Simulation summary

Task: estimate the HSE06 result for Rb₂CaBiI (space group P4/nmm).
Answer: calculated minimum direct band gap 1.87 eV

Task: estimate the HSE06 result for Cs3Ge2Br9 (space group P3m1).
Answer: calculated minimum direct band gap 1.50 eV

Q: What does r²SCAN give for ScRh4Ge2 (space group P42/mnm)?
A: The formation energy per atom is -0.6 eV atom⁻¹.

Q: What does r²SCAN give for CsTlO₂ (space group R-3m)?
A: The formation energy per atom is -0.8 eV atom⁻¹.